Simulation summary

Formula, Space group, Functional, Result
K3Ti2Cl9, Cmc21, r2SCAN+U+rVV10, formation enthalpy -2.1 eV atom⁻¹
Ti3Nb2Al3, Immm, r²SCAN, Bader partial charge averaged over Ti sites 0.81 e; Bader partial charge averaged over Nb sites -0.18 e; Bader partial charge averaged over Al sites -0.69 e
Hg2GeS, No. 160, r2SCAN+rVV10, electron band mass 0.19 mₑ
RbCoNbSe3, No. 11, HSE06, calculated minimum direct band gap 1.21 eV
C10H14B2Cl4N2O4Pt, No. 2, r2SCAN+rVV10, shortest H–O bond length 0.97 Å; shortest N–H bond length 1.03 Å; shortest H–C bond length 1.08 Å; shortest B–O bond length 1.36 Å; d_NN(C–C) 1.38 Å; shortest H–Cl bond length 2.23 Å
NdAsS, No. 62, r²SCAN, ε_2^inter(0.5 eV) 14; ε_2^inter(0.75 eV) 13; ε_2^inter(1 eV) 15; ε_2^inter(1.25 eV) 13; ε_2^inter(1.5 eV) 12; ε_2^inter(2 eV) 13
CsNa(BF4)2, No. 148, r²SCAN, density of states effective mass for electrons 0.59 mₑ; N_C (300 K) 1.1e+19 cm^-3; energy difference between the first and second conduction bands 1.93 eV; hole mass 24 mₑ; hole DOS effective mass 28 mₑ; effective density of states in the valence band at 300 K 3.7e+21 cm^-3
Ag2BrClF, No. 12, r2SCAN+rVV10, electric field gradient V_zz at Br -13.1 ×10²¹ V/m²; asymmetry parameter of the electric field gradient at Br 0.26; modulus of the bromine nuclear quadrupole coupling e²Qq/h 97.4 MHz; highest nuclear quadrupole resonance frequency of bromine 49.2 MHz; electric field gradient V_zz at Cl -15.3 ×10²¹ V/m²; asymmetry parameter of the electric field gradient at Cl 0.88
K2BaIrO5, Immm, r²SCAN, splitting between the top valence band and the next same-spin band 0.15 eV
Cs2AgAmCl6, No. 225, r2SCAN+rVV10 shifted to the HSE06 gap, RI (long-wavelength limit) 1.77; clamped-ion dielectric permittivity ε(∞) 3.13; index of refraction at 589 nm 1.83; absorption threshold for vertical transitions at α = 1 μm⁻¹ 2.51 eV; calculated offset of the absorption onset above the band gap 0.06 eV; absorption threshold for vertical transitions at α = 10 μm⁻¹ 3.42 eV
BaMn3Ti18O38, No. 2, r2SCAN+U shifted to the HSE06 gap, calculated offset of the absorption onset above the band gap 0.07 eV; absorption threshold for vertical transitions at α = 10 μm⁻¹ 1.50 eV; coefficient of direct absorption for 589 nm light 5.3 per μm; theoretical maximum power conversion efficiency of a 0.5 μm thick solar cell from direct absorption 29.9 %
Na2MnCl4, No. 65, r2SCAN+U+rVV10 shifted to the HSE06 gap, refractive index n_a at 589 nm 1.66; b-axis refractive index at 589 nm 1.67; refractive index n in the crystallographic c direction at λ = 589 nm 1.68
Sc3Co2Ga9, No. 71, r²SCAN, g(E_F) 0.19 per eV per atom
NaUO2Cl2, No. 38, r2SCAN+U, calculated bandgap energy 2.3 eV
La2Ru2Cu, No. 71, r²SCAN, shortest Ru–Cu bond length 2.68 Å; shortest La–Ru bond length 2.79 Å
Ni4Rh2Zn, C2/m, r²SCAN, g(E_F) 0.80 per eV per atom